DFT results

r²SCAN with HSE06 band edges run on CaGa2As2 (R-3m), As-site Te finished: (1+/0) charge transition level above the VBM = 0.39 eV, (1+/0) charge transition level below the CBM = 0.01 eV
r²SCAN run on Ga2SnO4 (Ama2), (100) facet, top layer SnO, then O, from the bulk band edges finished: electron affinity χ = 2.97 eV
r²SCAN+rVV10 run on Rb2AgAsS4 (P-1), (10-1) facet, top layer Ag, then Rb2S2, from the bulk band edges finished: VBM depth below vacuum = 4.83 eV
r²SCAN with HSE06 band edges run on Sc4In2O9 (P-3c1), H at an interstitial site, in the growth limit that most favours this defect finished: E_form at the VBM (q = +1) = -1.86 eV, E_form at the VBM (q = -1) = 6.11 eV
HSE run on TlNO3-III, (100) facet, top layer 2 O, then N, from the bulk band edges finished: electron affinity χ = 3.05 eV
r²SCAN+rVV10 run on CuGeAsTe (R3m), (10-11) facet, top layer a half-occupied layer of Cu, then Te finished: workfunction = 5.25 eV
r²SCAN+rVV10 run on C8H12MnN10O2 (Cc), (010) facet, top layer H, then H, H, H, 2 C, NH, N (out of ON2), C, C, H, N, ON (out of ON2), N, Mn and H finished: bulk CBM minus lowest unoccupied surface-state energy = 0.12 eV, direction-averaged surface stress (tensile positive) = 0.1 N/m
r²SCAN run on Sr2CaSn5 (Cmcm), (110) facet, top layer Sn, then Sn and 2 Sr finished: direction-averaged surface stress (tensile positive) = 0.2 N/m